{"compound": "beta-gallium sesquioxide", "system": "O–Al complex (O_i–Al_Ga), charge -2, on the Ga site with 6 O at 1.94 to 2.08 Å, atom: O with 4 Ga at 2.03 to 2.07 Å and 3 O at 2.38 to 2.41 Å, part of the defect", "method": "HSE06 ΔSCF on r2SCAN geometries", "remark": "such values missed their lab check", "core-level O 1s binding-energy shift (relative to the mean over O's sites in the perfect crystal) [eV]": -2.28}